[DFT-r2SCAN] Au₃CuLa₂Si₄ (P4̄m2): electrons per atom (filled shells, La 5d) = 2.3, band centre from the Fermi level (filled shells, La 5d) = -2.86 eV, electrons per atom (filled shells, La 4f) = 0.2, band centre from the Fermi level (filled shells, La 4f) = -1.99 eV, electrons per atom (filled shells, Cu 3d) = 9.7, band centre from the Fermi level (filled shells, Cu 3d) = -3.24 eV